DFT results

Cd$_3$HgS$_2$Se$_2$ (space group R3m) by r2SCAN => E$_f$ -0.64 eV per atom